| formula | space group | system | method | defect formation enthalpy ΔH<sub>f</sub> [eV] |
|---|---|---|---|---|
| Pd<sub>4</sub>Au<sub>2</sub>Ag | P1, no. 1 | H<sub>i</sub><sup>0</sup>, 28-atom cell, chemical potentials of the pure elements | PET-OMAD-S (machine-learned potential) | -0.24 |